DFT-r2SCAN gives Sc4C2As (Cmcm) (remark: the magnetic order is undecided) a magnetization M of 0.00 Bohr magnetons per atom.
DFT-HSE06 gives CdPSbSn (I2₁2₁2₁) a calculated bandgap of 0.37 eV.